We ran r2SCAN, with independent particles on Fe5B2 (Cmmm, orthorhombic) and found that its imaginary part of the film's refractive index at 365 nm is 2.66 and its film refractive index at 365 nm is 2.53.
When AgHg2InTe4 (I-42m, tetragonal) is calculated with r2SCAN meta-GGA, the V/N is 35 Å³ per atom.